TcU2(131) surface (Cmmm, no. 65) | r²SCAN+rVV10 | work function 3.7 eV
CuIn3(011) surface (P2_1/m, no. 11) | r²SCAN | work function 4.2 eV
MoN2Na(010) surface (Pbca, no. 61) | r²SCAN | work function 3.3 eV
CaGdO2 (R-3m), (10-17) surface | r²SCAN | work function 3.1 eV
CaRh3Si2(101) surface (Imma, no. 74) | r²SCAN | work function 4.4 eV
Mg2P3Rh3(116) surface (Immm, no. 71) | r²SCAN | work function 4.6 eV
CHf2Sn MAX phase(10-12) surface | r²SCAN | work function 3.7 eV
Bi2Zr(130) surface (Pnnm, no. 58) | r²SCAN | work function 4.1 eV
IrOY3(010) surface (Cmcm, no. 63) | r²SCAN+rVV10 | work function 3.2 eV
Si4Ti5(210) surface (P4_12_12, no. 92) | GGA-PBEsol | work function 4.1 eV
Fe2P-type GePd2(30-32) surface | GGA-PBEsol | work function 4.7 eV
NbOsTi(151) surface (Cmcm, no. 63) | r²SCAN | work function 4.2 eV
VWO4 (Pbcn), (111) surface | r²SCAN | work function 4.4 eV
BiCaRh(201) surface (Pnma, no. 62) | GGA-PBEsol | work function 3.4 eV
Zr6Sn2O (P4/mnc), (101) surface | r²SCAN | work function 4.0 eV
β-Si2Sr(110) surface (I4_1/amd, no. 141) | r²SCAN | work function 3.4 eV
Pt2SiTm(110) surface (Pnma, no. 62) | r²SCAN | work function 4.3 eV
CdNi2Sr(001) surface (Pmma, no. 51), ISPIN = 1 | GGA-PBEsol | work function 3.2 eV
Mg4Ag5In (P4/mmm), (110) surface | r²SCAN | work function 4.2 eV
Ta2Mo3 (I4/mmm), (110) surface | r²SCAN+rVV10 | work function 4.7 eV
Mg18Zn8TiO27 (R-3m), (11-1) surface | r²SCAN | work function 2.3 eV
Ca2Pd2Sb(101) surface (C2/c, no. 15) | r²SCAN | work function 3.6 eV
Ge2MnPd3(001) surface (Pnma, no. 62) | r²SCAN | work function 4.9 eV
C15 Fe2Y(111) surface | r²SCAN+rVV10 | work function 2.9 eV